Computed values

Calculations on Li2WF6 (P-31m) with LDA yield a DOS within ~0.4 eV of E_F of 0.892 states/eV per atom.
With BLYP, we obtain for the point defect Sn_{Sb} in Ba2NiSbO6 (#225) (1/4 substitution) a DOS within ~0.4 eV of E_F of 0.533 states/eV per atom.
With r²SCAN+SOC, we obtain for Ge substituting for Al (site 1 of 3) in WAl5 (P6322) (1 in 40) a DOS within ~0.4 eV of E_F of 0.193 states/eV per atom.
With HSE12s, we obtain for the point defect Mg_{Zr} in 1T-ZrTe2 (#164) (1/9 substitution) (remark: doubtful) a DOS within ~0.4 eV of E_F of 0.225 states/eV per atom.
Calculations on the point defect Sb_{W} (next to 6 S) in W3VS7Te (#1) (1/6 substitution) with HSEsol yield a DOS within ~0.4 eV of E_F of 0.152 states/eV per atom.
With LDA, we obtain for the point defect As_{Sb} (3-fold site) in kagome metal KV3Sb5 (1/15 substitution) a DOS within ~0.4 eV of E_F of 0.612 states/eV per atom.
With BLYP, we obtain for the point defect Cu_{Ru} (site 1 of 4) in Ru7Ir3 (#187) (doped with 14.3% copper) a DOS within ~0.4 eV of E_F of 1.059 states/eV per atom.
With HSE06, we obtain for the point defect Sc_{Zr} in Zr4AuAs (#124) (1/16 substitution) a DOS within ~0.4 eV of E_F of 0.635 states/eV per atom.
With HSE06, we obtain for Zr2PdAu3 (P4mm) a DOS within ~0.4 eV of E_F of 0.281 states/eV per atom.
With PBEsol, we obtain for Ba2CuO2F2 (#139) a DOS within ~0.4 eV of E_F of 0.117 states/eV per atom.
Calculations on the point defect Cr_{Ti} in NiAs-type TiSe (1/18 substitution) with r²SCAN+rVV10 (remark: doubtful: the cells may be in different spin or electronic states, so their differences needn't come from the stated change) yield a DOS within ~0.4 eV of E_F of 0.665 states/eV per atom.
Calculations on the point defect Br_{S} (next to 1 Nb and 2 Ta) in TaNb2WS8 (#25) (1/16 substitution) with rVV10 yield a DOS within ~0.4 eV of E_F of 0.471 states/eV per atom.
Calculations on the point defect Bi_{Mg} in AlB2-type MgB2 (doped with 4.17% bismuth) with r2SCAN yield a DOS within ~0.4 eV of E_F of 0.212 states/eV per atom.
With LDA, we obtain for Ta3V3Nb (R-3) a DOS within ~0.4 eV of E_F of 1.563 states/eV per atom.
Calculations on the point defect Pb_{Sb} (5-fold site) in La2ZrRh4Sb3 (#115) (1/9 substitution) with r²SCAN+rVV10 yield a DOS within ~0.4 eV of E_F of 0.687 states/eV per atom.
With PBEsol, we obtain for the neutral point defect V_{C} in HfZrCGe (#187) (32-atom supercell) a DOS within ~0.4 eV of E_F of 0.425 states/eV per atom.